First-principles data

- palladium sulfite(1 0 0) surface (No. 11): r2SCAN+rVV10 surface energy γ 0.17 J/m2